formula & symmetry & system & functional & remark & result \\
\hline
hafnon (HfSiO4) & - & lanthanum substituting for hafnium (La_Hf), charge 0, spin 1/2, about C1 symmetry, nucleus: Hf with 8 O at 2.03 to 2.30 Å, 2.09 Å from the atom with the most spin & DD-PBE0 on HSE06 geometries & the defect's images may have set the spin's place; the isotropic part lacks core polarization & isotropic ¹⁷⁷Hf hyperfine coupling a -18.2 MHz; axial ¹⁷⁷Hf hyperfine coupling b (A∥ = a + 2b) -0.61 MHz \\
HfZrO4 & P21 & cobalt at an interstitial site (Co_i), ordered alloy & r²SCAN & a lower state may be missing & local moment on the Co atom (charge 0, in its PAW sphere) 1.27 μB \\